DFT results

According to r²SCAN+rVV10, C$_{14}$H$_{19}$NO$_{3}$S (P$\bar{1}$) has an electron density of states mass of 11 m_e, an effective density of conduction states at 300 K of 9.3e+20 per cm³, a distance to the next conduction band of 0.00 eV, a hole mass of 7.4 m_e, a hole density of states mass of 6.2 m_e and an effective density of valence states at 300 K of 3.9e+20 per cm³.
At the r2SCAN meta-GGA level, Ga$_{5}$MnSc$_{3}$ (Amm2) shows a plasma frequency of 1.66 eV, a rms Fermi velocity of 1.78 ×10⁵ m/s, a resistivity times mean free path of 35.7 ×10⁻¹⁶ Ω m², a lowest plasma frequency of 1.43 eV, a highest plasma frequency of 1.84 eV and a resistivity times mean free path along best axis of 31.0 ×10⁻¹⁶ Ω m².
At the HSE06 hybrid DFT level, Sr$_{2}$MnP$_{3}$O$_{11}$ (P2$_{1}$/c) shows a theoretical least direct gap of 3.02 eV.
According to r²SCAN shifted to the HSE06 gap, Na3ScRh2O6 (C2/m) has a refractive index at 589 nm (perpendicular to the ab plane) of 2.03, a refractive index at 589 nm (along a) of 2.28 and a refractive index at 589 nm (along b) of 2.28.
According to r2SCAN meta-GGA, LaNiAsN (P4/nmm) has a permittivity at 633 nm (ε1) of 8.2 and a permittivity at 633 nm (ε2) of 6.1.
According to r2SCAN meta-GGA, Pu$_{2}$CuAgO$_{8}$ (P$\bar{1}$) has a sizes of spin moments (with spin-orbit coupling, Ag) of 0.32 μB, a sizes of spin moments (with spin-orbit coupling, Cu) of 0.60 μB and a sizes of spin moments (with spin-orbit coupling, Pu) of 1.68 μB.
According to r²SCAN+rVV10, RhLa$_{6}$Se$_{3}$S$_{2}$ (C2/m) has a bulk modulus of 76 GPa.
At the HSE06 hybrid DFT level, FeMgCa$_{2}$O$_{6}$ (C2/m) shows a sizes of the largest moments within atomic spheres (Fe) of 2.50 μB and a sizes of the largest moments within atomic spheres (O) of 0.20 μB.
According to r²SCAN+rVV10, BaTeSe (Cc) has a formation energy of -1.5 eV/atom.
At the r²SCAN+U level, KFe(HSO$_{4}$)(SO$_{4}$)·2H$_{2}$O (P1) shows an electron density of states mass of 17 m_e, an effective density of conduction states at 300 K of 1.8e+21 per cm³, a distance to the next conduction band of its spin of 0.13 eV, a distance to the conduction bottom of the other spin of 0.51 eV, a hole mass of 30 m_e and a hole density of states mass of 12 m_e.
At the r2SCAN meta-GGA level, IrAlCaO$_{6}$ (P$\bar{3}$1c) shows a shear modulus of 51.8 GPa, a Young's modulus of 135 GPa, a Poisson ratio of 0.30, a density of 5.41 g/cm³, a hydrostatic bulk modulus of 106 GPa and a universal anisotropy index of 1.2.
At the r2SCAN meta-GGA level, AlNb$_{4}$GeC$_{2}$ (P$\bar{6}$m2) shows an electrons per atom (filled shells, Ge 4p) of 2.7, a band centre from the Fermi level (filled shells, Ge 4p) of -3.42 eV, an electrons per atom (filled shells, C 2p) of 3.1 and a band centre from the Fermi level (filled shells, C 2p) of -4.70 eV.
At the r2SCAN meta-GGA level, PuZnNaO$_{5}$ (C2/c) shows a volume of 14 Å³/atom.
According to r²SCAN+rVV10, ThNa$_{2}$Cs$_{2}$Se$_{4}$ (C2/m) has a field gradient Vzz (Cs) of -3.13 ×10²¹ V/m², a field gradient's asymmetry (Cs) of 0.63, a quadrupole coupling size (Cs) of 0.260 MHz, a highest NQR line (Cs) of 0.053 MHz, a field gradient Vzz (Na) of 0.36 ×10²¹ V/m² and a field gradient's asymmetry (Na) of 0.35.
At the r²SCAN+rVV10 level, Y6BiSb3Se2 (C2/m) shows an interband ε2 (3 eV) of 9.5 and an interband ε2 (5 eV) of 9.5.
According to HSE06 hybrid DFT, Na3Sc2(BO3)3 (R-3c) has a theoretical band gap of 5.4 eV.
At the r2SCAN meta-GGA level, Co$_{13}$Nd$_{3}$B$_{2}$ (P6/mmm) shows a reflectance (450 nm) of 57 %, a reflectance (550 nm) of 57 %, a reflectance (633 nm) of 60 % and a reflectance (650 nm) of 60 %.
At the r2SCAN meta-GGA level, Ir$_{3}$Zr$_{4}$ (R$\bar{3}$m) shows a colour CIELAB (L*) of 75, a colour CIELAB (a*) of 2, a colour CIELAB (b*) of 9 and a colour CIELAB (C*) of 9.
According to r2SCAN meta-GGA, Sc$_{8}$C$_{3}$S$_{4}$F (R$\bar{3}$m) has a wavelength (dip in reflectance) of 740 nm and a reflectance (dip in reflectance) of 18 %.
At the r2SCAN meta-GGA level, V3S (P42/nbc) shows a formation energy of -0.6 eV/atom.
According to r²SCAN+U, ZrURa$_{2}$O$_{6}$ (Fm$\bar{3}$m) has a field gradient Vzz (O) of -1.44 ×10²¹ V/m², a field gradient's asymmetry (O) of 0.20, a quadrupole coupling size (O) of 0.890 MHz and a highest NQR line (O) of 0.265 MHz.
At the r2SCAN meta-GGA level, Ni$_{3}$CoY$_{4}$ (Pmm2) shows a mean Bader charge (Y) of 1.49 e, a mean Bader charge (Co) of -1.43 e and a mean Bader charge (Ni) of -1.51 e.
At the r2SCAN meta-GGA level, Rh$_{2}$Se$_{3}$ (R$\bar{3}$c) shows a formation energy of -0.5 eV/atom.
At the r²SCAN+rVV10 shifted to the HSE06 gap level, BiInSr (P3m1) shows a refractive index at 589 nm (across c) of 4.63 and a refractive index at 589 nm (along c) of 4.16.